{"formula": "amorphous gallium zinc oxide with an atomic Ga:Zn ratio of 1:2", "case": "O atom (bonded to 2 Ga and 1 Zn; 3.79 Å from the defect) at interstitial H (charge -1; as a hydroxyl; nearest metals Zn at 2.3 Å, Zn at 2.4 Å, Zn at 2.4 Å, Zn at 2.7 Å and Ga at 2.9 Å)", "xc": "r²SCAN", "remark": "not checked against measurements; a learned potential made the glass; it may ionize in a larger cell; metals trap two of the electrons, and in HSE06 such forms are almost never as stable as charge +1; includes a lasting rearrangement of the glass; without the cell's charged background, about 0.2 eV higher per unit of positive charge; with the core hole its sign may differ", "initial-state O 1s binding-energy shift (relative to its element's mean in the defect-free film) [eV]": 0.09, "initial-state O 1s binding-energy shift (relative to the same atom without the defect) [eV]": 0.22}
{"formula": "Q³ α-cristobalite SiO2(101) surface (4.9 SiOH nm⁻²)", "case": "band of the bend of OH bonded to Si (mixed with the motion of the slab's own bonds; Si-O stretch of OH bonded to Si; 2 modes per cell) at the reacting site before the step O-HfCl3* + H2O2 → O-HfCl2(OOH)* + HCl (earlier: HfCl4 binds at O-H and loses Cl as HCl), lateral cell size 1.6 nm²", "xc": "HSE06-D3(BJ)", "remark": "such values missed their lab check in r2SCAN+rVV10; less sure, as it couples to atoms that were held", "harmonic wavenumber (intensity-weighted mean) [cm-1]": 866}
{"formula": "B at the coincidence-site interface formed by Ru(0001) and wurtzite-type AlN(000-1) with N termination", "case": "0.76 nm² of interface per solute atom, surface cell ratio 4:3, relative rotation 30°, residual AlN strain 0.5% / 0.5%", "xc": "GGA-PBEsol", "remark": "the same calculation in r2SCAN missed its lab check; an idealized interface, with no sites tried inside the AlN", "Rice-Wang change in the work of separation per solute atom (negative if embrittling) (solute on the Ru fracture surface) [eV]": -0.42}
{"formula": "β-Si3N4(0001) (6.0 NH2/nm², 6.0 NH/nm²)", "case": "F atom (bonded to C; 1.7 Å above the adsorbate-free surface's top heavy atom; one of 3 alike) of intact adsorbed hexafluoroacetylacetone (enol), 0.67 nm⁻² coverage", "xc": "r²SCAN ΔSCF on r²SCAN+rVV10 geometries", "remark": "not checked against measurements; at best metastable, as a reacted form is lower", "core-level F 1s binding-energy shift (relative to F bonded to C in gaseous Hhfac, a mean over 3 such atoms) [eV]": -2.76, "initial-state part of the F 1s shift (relative to F bonded to C in gaseous Hhfac, a mean over 3 such atoms) [eV]": -1.62, "final-state (screening) part of the F 1s shift (relative to F bonded to C in gaseous Hhfac, a mean over 3 such atoms) [eV]": -1.14}
{"formula": "aluminum nitride", "sg": "P6_3mc", "case": "ordered Bi-for-N substitution (1 per 8 N sites), wurtzite, charge-neutral Al8N7Bi supercell, space group P3m1, (10-10)[-12-10] shear, other stress components relaxed", "xc": "r²SCAN", "remark": "on a k-mesh that may miss the band edges", "calculated band gap (from the highest filled to the lowest empty level, so zero if the guest adds carriers, at 14% shear strain) [eV]": 0.81, "calculated band gap (from the highest filled to the lowest empty level, so zero if the guest adds carriers, at 15.5% shear strain) [eV]": 0.98, "calculated band gap (from the highest filled to the lowest empty level, so zero if the guest adds carriers, at 17.5% shear strain) [eV]": 1.18}
{"formula": "cubic cerium dioxide", "case": "vacancy on the oxygen sublattice, in the q = +2 charge state", "xc": "r²SCAN", "remark": "such values missed their lab check, which had only other elements", "initial-state Ce 3d binding-energy shift from the perfect crystal (mean over 4 atoms 2.5 Å from the defect's centre) [eV]": 0.13, "initial-state Ce 3d binding-energy shift from the perfect crystal (mean over 8 atoms 4.5 Å from the defect's centre) [eV]": 0.29}
{"formula": "(100) ScF3 at the fivefold site", "case": "top Sc atom (originally bonded to 5 F) carrying 1 NMe3, lateral cell area of 1.62 nm²", "xc": "r²SCAN+rVV10", "remark": "includes a rearrangement of the surface", "Bader charge of the Sc atom [e]": 2.26, "total Bader charge of the ligands [e]": 0.13, "outward displacement of the Sc atom [Å]": 0.19, "length of the Sc atom's shortest bond to the surface [Å]": 2.01, "number of the Sc atom's remaining bonds to the surface": 5}
{"formula": "α-quartz GeO2", "sg": "P3121", "case": "P on Ge's site next to Y on Ge's site, charge +1, spin 1/2, about C1 symmetry, nucleus: Ge with 4 O at 1.73 to 1.81 Å, 1.81 Å from the atom with the most spin", "xc": "HSE06", "remark": "a lower, rearranged state exists; the isotropic part lacks core polarization", "principal ⁷³Ge hyperfine value (smallest in size) [MHz]": 19.5, "principal ⁷³Ge hyperfine value (middle in size) [MHz]": 19.6, "principal ⁷³Ge hyperfine value (largest in size) [MHz]": 20.9}
{"formula": "amorphous indium zinc oxide with an atomic In:Zn ratio of 2:1", "case": "O atom (bonded to 3 In and 2 Zn; to 3 In and 1 Zn without the defect; 2.79 Å from the defect) at an O vacancy holding one H (charge +1; as H on metal; the missing O was bonded to 2 In and 2 Zn; nearest metals Zn at 2.2 Å, Zn at 2.3 Å, In at 2.3 Å, In at 2.6 Å and In at 3.0 Å)", "xc": "r²SCAN", "remark": "such values missed their lab check; a learned potential made the glass", "quadrupole coupling C_Q of ¹⁷O [MHz]": -1.36, "field-gradient asymmetry η": 0.63}
{"formula": "Si(001)-2×1 surface without adsorbates", "case": "band of the antisymmetric Si-Cl stretch of Cl bonded to Si (2 modes per cell) at the reacting site after the step SiHCl3(g) → SiCl3* + H* (at the two atoms of one dimer (bare Ge and bare Ge)), lateral cell size 2.4 nm²", "xc": "GGA-PBEsol", "remark": "the product may have lower forms", "harmonic wavenumber (intensity-weighted mean) [cm-1]": 558}
{"formula": "amorphous mixed oxide of indium, gallium and zinc in the atomic proportions 1:3:6", "case": "O atom (bonded to 1 In, 1 Ga and 2 Zn; 3.04 Å from the defect) at an O vacancy holding one H (charge +1; as H on metal; the missing O was bonded to 1 Ga and 2 Zn; nearest metals Zn at 1.8 Å, Ga at 1.8 Å, Ga at 2.8 Å, Zn at 2.9 Å and Zn at 3.4 Å)", "xc": "r²SCAN", "remark": "such values missed their lab check; a learned potential made the glass", "quadrupole coupling C_Q of ¹⁷O [MHz]": 1.58, "field-gradient asymmetry η": 0.40}
{"formula": "SiH3CH3 adsorbed on the mixed nickel/silicon-terminated (111) face of NiSi already covered with 1.7 CH2CHCH2 species per square nanometer", "case": "simulation cell of 1.16 nm² in the surface plane", "xc": "rev-vdW-DF2", "remark": "this method missed its lab check on clean surfaces", "adsorption energy (negative if bound) [eV]": -0.35, "change in adsorption energy from the clean surface (positive if weaker) [eV]": 0.02}
{"formula": "HfZrO4", "sg": "Pc", "case": "Al on Zr's site next to W on Hf's site, polar orthorhombic phase, Hf and Zr in alternate (001) planes, charge +1", "xc": "r²SCAN", "remark": "such values missed their lab check, which had only other elements", "initial-state Hf 4f binding-energy shift from the perfect crystal (one atom 3.1 Å from the defect's centre) [eV]": 0.29, "initial-state Zr 3d binding-energy shift from the perfect crystal (one atom 3.1 Å from the defect's centre) [eV]": 0.34, "initial-state Hf 4f binding-energy shift from the perfect crystal (one atom 5.3 Å from the defect's centre) [eV]": -0.01}
{"formula": "wurtzite GaN", "sg": "P63mc", "case": "vacancy of Ga next to interstitial F, net spin 0 μB at charge -2 and 1 μB at charge -3", "xc": "HSE06", "remark": "one charge is never the lowest (negative U)", "transition level above valence band (-2/-3) [eV]": 2.98, "transition level below conduction band (-2/-3) [eV]": 0.23}
{"formula": "step NiCl2* + H* → NiCl* + HCl* on Si-terminated NiSi2(111) at a pre-existing H coverage of 7.8 per nm²", "case": "simulation cell of 1.15 nm² in the surface plane", "xc": "harmonic transition-state theory on RPBE//rev-vdW-DF2", "remark": "an adsorbed state may be short-lived; the layer rearranges into a higher form than its reference, and a lower one may exist", "log10 of the backward rate constant in s⁻¹ (300 °C, per site at unit coverages)": 3.7}
{"formula": "nucleophilic cleavage by F⁻ of the Si–N bond in the Si(OH)3-NHSiH3 cluster model of Si3N4 in aqueous media", "case": "2 additional explicit water molecules, 1 M etchant, associative mechanism", "xc": "r²SCAN-D4/SMD//B3LYP-D4", "remark": "this method missed its lab check", "Gibbs energy of the reactant complex relative to the separated reactants (25 °C) [kJ/mol]": -9.4, "Gibbs energy of the first transition state relative to the separated reactants (Si-F forms, 25 °C) [kJ/mol]": 11.4, "Gibbs energy of the first intermediate relative to the separated reactants (adduct, 25 °C) [kJ/mol]": 7.2, "Gibbs energy of the second transition state relative to the separated reactants (H transfer, 25 °C) [kJ/mol]": 36.0, "Gibbs energy of the second intermediate relative to the separated reactants (adduct, 25 °C) [kJ/mol]": 40.0, "Gibbs energy of the third intermediate relative to the separated reactants (adduct, 25 °C) [kJ/mol]": 27.3}
{"formula": "amorphous indium gallium oxide with an atomic In:Ga ratio of 2:1", "case": "O atom (bonded to 1 In and 2 Ga; 2.41 Å from the defect) at an O vacancy holding one H (charge -1; as H on metal; the missing O was bonded to 1 In and 2 Ga; nearest metals In at 1.5 Å, Ga at 2.1 Å, Ga at 2.1 Å, In at 3.2 Å and Ga at 3.4 Å)", "xc": "HSE06 on r²SCAN geometries", "remark": "such values missed their lab check; a learned potential made the glass; the structure isn't a minimum in HSE06; it may ionize in a larger cell; metals trap two of the electrons, and in HSE06 such forms are almost never as stable as charge +1", "quadrupole coupling C_Q of ¹⁷O [MHz]": 5.90}
{"formula": "amorphous gallium zinc oxide with an atomic Ga:Zn ratio of 1:5", "case": "O atom (bonded to 1 Ga and 2 Zn; 3.31 Å from the defect) at an O vacancy holding one H (charge -1; as H on metal; the missing O was bonded to 4 Zn; nearest metals Zn at 1.6 Å, Zn at 1.7 Å, Zn at 1.7 Å, Zn at 2.2 Å and Zn at 3.5 Å)", "xc": "HSE06 on r²SCAN geometries", "remark": "such values missed their lab check; a learned potential made the glass; metals trap two of the electrons, and in HSE06 such forms are almost never as stable as charge +1", "quadrupole coupling C_Q of ¹⁷O [MHz]": 4.04}
{"formula": "Ge", "sg": "Fd-3m", "case": "interstitial C at the 90° Shockley partial, Burgers vector 1/6⟨112⟩, line along ⟨110⟩, glide plane (111), core structure: glide set, with the double-period reconstruction, one defect per 16.1 Å of line", "xc": "r²SCAN", "remark": "not checked against measurements", "transition level above the bulk valence band (+1/0, in the bulk) [eV]": 0.17}
{"formula": "ZnInGaO4", "sg": "R3m", "case": "interstitial Si, ordered model, charge +4, no free-carrier scattering, averaged over directions", "xc": "r²SCAN + T-matrix and Boltzmann transport", "remark": "this method missed its lab check on dopants that give free carriers; the defect's scattering is probably a little low; the real, disordered material conducts heat much less well; rough, as an atom is too loosely held to be harmonic; its structure depends on the supercell's size", "threshold defect concentration (lowering the lattice thermal conductivity at 300 K by 10%) [cm⁻³]": 3.5e+18, "threshold defect concentration (lowering the lattice thermal conductivity at 300 K by 50%) [cm⁻³]": 6.1e+19}
{"formula": "H interstitial close to the Si(001)/HfO2 interface", "case": "0.7 Å into the amorphous HfO2 from interface 1, the upper (001) face of Si against HfO2, bonded to 1 O at charge +1, bonded to 1 Hf + 1 Si at charge -1, Fermi level at the VBM of Si, against H2 molecules", "xc": "HSE06", "remark": "one site in one model; its depth differs with its charge; not checked against measurements", "formation energy (charge +1) [eV]": -0.96}
{"formula": "protonolysis reaction BBr2NH2(g) + NH3(g) → BBr(NH2)2(g) + HBr(g)", "xc": "PBE0-D3(BJ)//ωB97X-D3(BJ)", "reaction enthalpy at 298 K [kJ/mol]": -25.6}
{"formula": "a regular Si-Si bond near the interface of SiO2 on relaxed Si0.25Ge0.75(001)", "case": "0.7 Å into the Si0.25Ge0.75 from interface 2, total charge 0, reaction: Si-Si + H2O → Si-OH + H-Si", "xc": "r²SCAN", "remark": "one path at one site in one model; the bonds that change differ from those named; the reactants have a lower arrangement; not checked against measurements", "energy of the initial state relative to the neutral site alone and H2O in the gas [eV]": 0.02}
{"formula": "solute In atom at the [1-10] symmetric tilt CSL boundary Σ19(331) in FCC Cu", "case": "one segregated atom for every 1.11 nm² of boundary", "xc": "RPBE", "remark": "only its sign in r2SCAN was checked against measurements", "Rice-Wang change in the work of separation per solute atom (negative if embrittling) (solute at its most stable site on either fracture surface) [eV]": -0.67}